First-principles data

F diffusion toward the bulk at the Si-terminated PtSi(011) surface, b < a < c setting, F coverage 1.3 nm⁻², lowest-energy site ≤ 2.37 Å deep → lowest-energy site 2.37–4.73 Å deep
functional: r2SCAN+rVV10 + harmonic transition-state theory on rescaled rev-vdW-DF2 geometries and vibrations
remark: not checked against measurements
rate constant at 200 °C expressed as log₁₀(k/s⁻¹): -9.4
rate constant at 300 °C expressed as log₁₀(k/s⁻¹): -5.6
rate constant at 400 °C expressed as log₁₀(k/s⁻¹): -2.8

an O vacancy holding two H in amorphous In-Ga oxide (In:Ga = 1:2), mean over sites
functional: HSE06 (relaxed in HSE06) + transition-state theory with r2SCAN prefactors
remark: a learned potential made the glass; not checked against measurements; only 4 of 8 sites gave a value; a larger cell would probably lower r2SCAN's barrier at some sites
log10 k, k in s⁻¹, for the lowest-barrier conversion of two H on metals into H₂, charge state 0, 100 °C: -7.7
log10 k, k in s⁻¹, for the lowest-barrier conversion of two H on metals into H₂, charge state 0, 250 °C: -1.6
log10 k, k in s⁻¹, for the lowest-barrier conversion of two H on metals into H₂, charge state 0, 400 °C: 1.8